First-principles data

Mo₂FeB₂ (molybdenum iron boride) (P4/mbm); DFT (r2SCAN); calculated Eg: 0.00 eV